When tetragonal LiYO$_2$ is calculated with r²SCAN (remark: doubtful), the directionally averaged hole effective mass (harmonic mean) is 0.936 m_0.
When Sr$_2$SH$_2$ [P$\bar{3}$m1] is calculated with vdW-DF-cx, the directionally averaged hole effective mass (harmonic mean) is 0.543 m_0, the modulus of rigidity (Hill average) is 28.86 GPa, the modulus of elasticity (Hill average) is 70.75 GPa, the elastic stiffness c11 is 77.54 GPa and the elastic stiffness c12 is 21.82 GPa.